Formula; Space group; Case; Functional; Electron band mass [m0]
tetragonal LaBiAl₂O₆; I-42m; at a pressure of 1.5 GPa; SCAN; 0.30
rhombohedral AgTaO₃; R-3c; uniaxial strain ∥ [0001]: +1.5%; LDA; 0.45